cubic Au (gold) (Fm$\bar{3}$m), free-standing (111) nanofilm (thickness 0.71 nm), slab of 3 atomic layers, ordered H adlayer (6.8 atoms/nm²) on the top surface, 300 K, transport along [10$\bar{1}$] by r2SCAN meta-GGA (remark: not checked against measurements; the adsorbed layer is unstable against desorbing as molecules) → ballistic conductance per unit width 6.22 G₀/nm, ballistic electrical conductance divided by cross-section area 0.675 ×10¹⁵ S/m², per-area ballistic conductance ratio (G/A)/(G/A)_bulk 0.748, σ/σ$_{bulk}$ (same constant τ) 0.574, ballistic conductance relative to the clean film along the same crystal direction 0.698
orthorhombic TiSi$_2$ (titanium disilicide) (Fddd), free-standing (010) nanofilm (thickness 1.24 nm), a < b < c, 18 atomic layers thick, both surfaces Si-terminated and cut 0.72 Å above the next Ti layer, ordered F adlayer of 4.9 atoms/nm² on the top surface, transport along [10$\bar{1}$] at 300 K by RPBE on rescaled r2SCAN geometries (remark: not checked against measurements) → ballistic conductance per unit width 5.69 G₀/nm, ballistic electrical conductance divided by cross-section area 0.353 ×10¹⁵ S/m², per-area ballistic conductance ratio (G/A)/(G/A)_bulk 0.614, σ/σ$_{bulk}$ (same constant τ) 0.377, ballistic conductance relative to the clean film along the same crystal direction 0.774
tetragonal Ru$_2$Al$_3$ (I4/mmm), free-standing (001) nanofilm (thickness 2.86 nm), 20 atomic planes, Al termination top and bottom, bulk-truncated d$_{12}$(Al–Ru) = 1.26 Å, 300 K, I ∥ [110] by r2SCAN meta-GGA (remark: not checked against measurements) → ballistic-limit G/W (chemical potential shift Δμ = -0.2 eV) 21.1 G₀/nm, ballistic-limit G/W (chemical potential shift Δμ = -0.1 eV) 19.4 G₀/nm, ballistic-limit G/W (chemical potential shift Δμ = +0.1 eV) 17.0 G₀/nm, ballistic-limit G/W (chemical potential shift Δμ = +0.2 eV) 15.9 G₀/nm
orthorhombic RhSi (rhodium silicide) (Pnma), free-standing (001) nanofilm (thickness 1.28 nm), 16 atomic planes, Si termination top and bottom, bulk-truncated d$_{12}$(Si–Rh) = 0.93 Å, 300 K, I ∥ [100] by PBEsol + non-self-consistent spin-orbit coupling on rescaled r2SCAN geometries (remark: not checked against measurements) → ballistic conductance per unit width 2.88 G₀/nm, ballistic electrical conductance divided by cross-section area 0.175 ×10¹⁵ S/m², per-area ballistic conductance ratio (G/A)/(G/A)_bulk 1.49, σ/σ$_{bulk}$ (same constant τ) 1.56
orthorhombic ZrSi$_2$ (zirconium disilicide) (Cmcm), free-standing (110) nanofilm (thickness 1.91 nm), [1$\bar{1}$0] transport at 300 K, 32-atomic-layer slab with two Si-terminated surfaces, each cleaved 0.37 Å above the underlying Si layer by r2SCAN meta-GGA (remark: not checked against measurements) → ballistic conductance per unit width 3.72 G₀/nm, ballistic electrical conductance divided by cross-section area 0.151 ×10¹⁵ S/m², per-area ballistic conductance ratio (G/A)/(G/A)_bulk 0.667, σ/σ$_{bulk}$ (same constant τ) 0.375
OsAl (Pm-3m), free-standing 2.33 nm thick (110) film, 11 atomic layers, 300 K, current along [001] by RPBE on rescaled r2SCAN geometries (remark: not checked against measurements) → ballistic-limit G/W (chemical potential shift Δμ = -0.2 eV) 35.0 G₀/nm, ballistic-limit G/W (chemical potential shift Δμ = -0.1 eV) 34.6 G₀/nm, ballistic-limit G/W (chemical potential shift Δμ = +0.1 eV) 32.6 G₀/nm, ballistic-limit G/W (chemical potential shift Δμ = +0.2 eV) 29.9 G₀/nm
tetragonal W$_2$N (ditungsten nitride) (I4$_1$/amd), free-standing (001) nanofilm (thickness 0.39 nm), 6 atomic layers, both faces W-terminated and cut 0.14 Å above the next N layer, T = 300 K, current along the more conductive in-plane <100> axis by PBEsol on rescaled r2SCAN geometries (remark: not checked against measurements) → ballistic-limit G/W (chemical potential shift Δμ = -0.2 eV) 3.30 G₀/nm, ballistic-limit G/W (chemical potential shift Δμ = -0.1 eV) 3.50 G₀/nm, ballistic-limit G/W (chemical potential shift Δμ = +0.1 eV) 5.76 G₀/nm, ballistic-limit G/W (chemical potential shift Δμ = +0.2 eV) 6.06 G₀/nm
tetragonal Al$_3$Hf (I4/mmm), free-standing (101) nanofilm (thickness 1.16 nm), D0_22, 13-layer slab, both surfaces Al-terminated, cleavage plane 0.90 Å above the next Al plane, T = 300 K, transport along [1$\bar{1}$$\bar{1}$] by PBEsol + non-self-consistent spin-orbit coupling on rescaled r2SCAN geometries (remark: not checked against measurements; partly reconstructed from the ideal cut) → ballistic-limit G/W (chemical potential shift Δμ = -0.2 eV) 6.80 G₀/nm, ballistic-limit G/W (chemical potential shift Δμ = -0.1 eV) 6.20 G₀/nm, ballistic-limit G/W (chemical potential shift Δμ = +0.1 eV) 4.28 G₀/nm, ballistic-limit G/W (chemical potential shift Δμ = +0.2 eV) 3.75 G₀/nm